First-principles data

Calculations on Al2Si2O7 (space group C2/m) with HSE06 hybrid DFT yield an average distance from Al to its 6 nearest neighbors of 1.944 Å.